| Compound | Symmetry | Case | Theory | Remark | Result |
|---|---|---|---|---|---|
| trigonal ordered In0.5Ga0.5P0.25As0.75 | P3m1 | - | HSE | without LO-TO splitting | highest Γ-point phonon frequency 334 cm^-1 |
| Y2FeZnO6 | R-3 | on the lattice of La2FeZnO6 | GGA-PBEsol | - | lowest optical phonon frequency at Γ (imaginary shown as negative) 128.9 cm^-1 |